PBE+D3 predicts that a (11-20)-oriented surface of GaAlN2 [P3m1, #156] (thickness t = 9.4 Å) (remark: doubtful: it includes the strain energy of another functional's geometry) has a surface energy per unit area of 2.26 J/m^2. DFT-PBEsol predicts that a neutral boron interstitial in B5P3As2 [R3m, #160] (40-atom supercell, referenced to the pure elements) has an E_form of 4.87 eV. optB88-vdW gives the (111) surface of bcc Fe [Im-3m] (6.4 Å film) a net spin moment of 2.37 Bohr magnetons per atom. HSE06@PBE predicts that InTeI [P21/c, #14] has a computed Eg of 1.67 eV. DFT-PBE predicts that an arsenic atom occupying a selenium lattice site (site 1 of 2) in Pt2SSe2Te [Pm, #6] (1 out of 8) has an electronic density of states near the Fermi level (within about 0.4 eV) of 0.286 states/eV per atom. DFT-PBEsol gives AuCr2GaO4 [C2/m, #12] (with -1% equibiaxial strain parallel to (001) in the ordered crystal's frame) (remark: not the ground state) an electronic density of states near the Fermi level (within about 0.4 eV) of 0.268 states/eV per atom, a near-EF spin polarization of 27.32 % and a largest on-site spin moment of 2.265 μB. In experiments on Ag (Fm-3m), the mean surface energy is 1.13 J/m² (solid-vapor interface). DFT-PBEsol gives a (111)-oriented surface of 3C-Ag (thickness t = 4.7 Å) a surface energy per unit area of 0.99 J/m^2. DFT-PBE gives CoCu [R-3m] a net spin moment of 0.80 Bohr magnetons per atom. PBE+D3 predicts that a (001) film of SiO2 (about 7 Å thick, with S for the outermost O) has a computed Eg of 2.88 eV. HSE06@PBE predicts that a (11-20)-oriented surface of CdZnTe2 [R3m, #160] (thickness t = 4.5 Å) has an ionization potential (IP) of 5.92 eV. DFT-PBEsol predicts that a neutral vacant tungsten site (site 4 of 4) in W4Ge3Si5 [Pm, #6] (supercell size: 24 atoms) has an average outward breathing displacement of the defect's nearest neighbours of -0.055 angstrom and a max. displacement of host atoms of 0.157 angstrom. HSE06@PBE gives SnSi3 [R3m, #160] a computed smallest direct gap of 0.930 eV. DFT-PBE predicts that a (11-20)-oriented surface of YScAlN3 [P3m1, #156] (thickness t = 6.4 Å) has an electron affinity of 2.01 eV. DFT-PBE predicts that a cadmium atom occupying a lutetium lattice site in LuF3 [P-3m1, #164] (1-in-9 doping, with +1.2% equibiaxial strain parallel to (0001)) has a unit-cell edge length a of 3.919 angstrom, a lattice parameter c of 4.258 angstrom, a mean distance between the dopant and its 8 nearest neighbours of 2.354 angstrom and a ΔV/V (per-atom volumes) of 0.314 %. DFT (LDA) gives a (11-20)-oriented surface of Ge5Si2C [P3m1, #156] (thickness t = 5.6 Å) an electronic density of states near the Fermi level (within about 0.2 eV) of 0.304 states/eV per atom. SCAN predicts that an indium atom occupying a silicon lattice site (10-fold site) in TiTaGe2Si2 [C2, #5] (8.33% In substitution) has an electronic density of states near the Fermi level (within about 0.4 eV) of 0.297 states/eV per atom.